r2SCAN meta-GGA predicts that Y4PdZn (#216) has a colour CIELAB (L*) of 80, a colour CIELAB (a*) of -2, a colour CIELAB (b*) of -3 and a colour CIELAB (C*) of 4. r2SCAN meta-GGA gives YRh2Al3 (#191) a colour CIELAB (L*) of 71, a colour CIELAB (a*) of 1, a colour CIELAB (b*) of 5 and a colour CIELAB (C*) of 5. r2SCAN meta-GGA gives Y6Se5S (#12) a colour CIELAB (L*) of 79, a colour CIELAB (a*) of 0.00, a colour CIELAB (b*) of 34 and a colour CIELAB (C*) of 34. r2SCAN meta-GGA predicts that TiCuGeAs (#129) has a colour CIELAB (L*) of 76, a colour CIELAB (a*) of 0.00, a colour CIELAB (b*) of -1 and a colour CIELAB (C*) of 1. r2SCAN meta-GGA predicts that Sc2RhPdAl4 (#38) has a colour CIELAB (L*) of 77, a colour CIELAB (a*) of 2, a colour CIELAB (b*) of 5 and a colour CIELAB (C*) of 5. r2SCAN meta-GGA gives Nb12SnSb3 (Pmmm) a colour CIELAB (L*) of 80, a colour CIELAB (a*) of -1, a colour CIELAB (b*) of 1 and a colour CIELAB (C*) of 2. r²SCAN+rVV10 predicts that PtIrTe4 (#10) has a colour CIELAB (L*) of 78, a colour CIELAB (a*) of 0.00, a colour CIELAB (b*) of -1 and a colour CIELAB (C*) of 1. r²SCAN+rVV10 predicts that Sc4SbTe3 (#65) has a colour CIELAB (L*) of 58, a colour CIELAB (a*) of 1, a colour CIELAB (b*) of -5 and a colour CIELAB (C*) of 6. r2SCAN meta-GGA gives MgIrCuSn (#216) a colour CIELAB (L*) of 68, a colour CIELAB (a*) of -1, a colour CIELAB (b*) of -12 and a colour CIELAB (C*) of 12. r2SCAN meta-GGA predicts that Ca2Au3Sn (#69) has a colour CIELAB (L*) of 76, a colour CIELAB (a*) of 9, a colour CIELAB (b*) of 3 and a colour CIELAB (C*) of 10. r2SCAN meta-GGA gives Au5Sb (#12) a colour CIELAB (L*) of 87, a colour CIELAB (a*) of -1, a colour CIELAB (b*) of 6 and a colour CIELAB (C*) of 6. r2SCAN meta-GGA gives YbCo2Ge2 (#139) a colour CIELAB (L*) of 70, a colour CIELAB (a*) of 8, a colour CIELAB (b*) of -4 and a colour CIELAB (C*) of 9. r2SCAN meta-GGA gives Sr2Mg17 (P63/mmc) a colour CIELAB (L*) of 93, a colour CIELAB (a*) of 0.00, a colour CIELAB (b*) of -1 and a colour CIELAB (C*) of 1. r2SCAN meta-GGA predicts that NiGa3 (#62) has a colour CIELAB (L*) of 83, a colour CIELAB (a*) of 0.00, a colour CIELAB (b*) of 3 and a colour CIELAB (C*) of 3. r2SCAN meta-GGA predicts that HfNiRh2 (P4/mmm) has a colour CIELAB (L*) of 76, a colour CIELAB (a*) of -2, a colour CIELAB (b*) of -8 and a colour CIELAB (C*) of 8. r2SCAN meta-GGA gives Hf6O (#148) a colour CIELAB (L*) of 77, a colour CIELAB (a*) of 2, a colour CIELAB (b*) of 1 and a colour CIELAB (C*) of 2. r2SCAN meta-GGA predicts that Zr3PdN (#63) has a colour CIELAB (L*) of 79, a colour CIELAB (a*) of -5, a colour CIELAB (b*) of 10 and a colour CIELAB (C*) of 11. r2SCAN meta-GGA gives KLi2Cu2As2 (#166) a colour CIELAB (L*) of 59, a colour CIELAB (a*) of -7, a colour CIELAB (b*) of 2 and a colour CIELAB (C*) of 8. r2SCAN meta-GGA predicts that Pa3P4 (#220) has a colour CIELAB (L*) of 76, a colour CIELAB (a*) of -6, a colour CIELAB (b*) of 1 and a colour CIELAB (C*) of 6. r2SCAN meta-GGA predicts that Nb2CuIn (#123) has a colour CIELAB (L*) of 76, a colour CIELAB (a*) of 2, a colour CIELAB (b*) of -4 and a colour CIELAB (C*) of 5. r2SCAN meta-GGA gives La2Cu4Zn3In (#115) a colour CIELAB (L*) of 84, a colour CIELAB (a*) of -1, a colour CIELAB (b*) of 8 and a colour CIELAB (C*) of 8. r2SCAN meta-GGA gives Cu2AuZn3 (#65) a colour CIELAB (L*) of 86, a colour CIELAB (a*) of 1, a colour CIELAB (b*) of 7 and a colour CIELAB (C*) of 7. r2SCAN meta-GGA predicts that Ca2GaAl2 (#12) has a colour CIELAB (L*) of 80, a colour CIELAB (a*) of -2, a colour CIELAB (b*) of -2 and a colour CIELAB (C*) of 3. r2SCAN meta-GGA gives SrPt2Ga2 (#139) a colour CIELAB (L*) of 83, a colour CIELAB (a*) of 2, a colour CIELAB (b*) of 14 and a colour CIELAB (C*) of 14.